Computed values

Within DFT-PBEsol, the point defect Si_Cr in Cr1 Ir3 [#221] (1 in every 8 substituted) is found to have an energy of substitution of -0.08 eV. N substituting for O (next to 1 Ga) in Ca2MnGaO5 [Cm] (1 in 20) was studied in DFT (LDA), where its electronic density of states near the Fermi level (within about 0.4 eV) equals 0.085 states/eV per atom, its spin polarization near E_F equals 94.28 %, its total spin magnetic moment of the cell equals 15 Bohr magnetons and its largest local spin magnetic moment μ_spin equals 3.753 Bohr magnetons. Within DFT-PBEsol, the (110) surface of AuSb [Fm-3m] (10.0 Å film) is found to have an E_vac − E_F of 4.77 eV. Within DFT-HSE06, the point defect Ir_Ge in argutite (germanium oxide) (1 in every 16 substituted) is found to have a computed occupied-unoccupied gap of 1.887 eV, a total spin magnetic moment of the cell of 1 Bohr magnetons and a largest local spin magnetic moment μ_spin of 0.574 Bohr magnetons.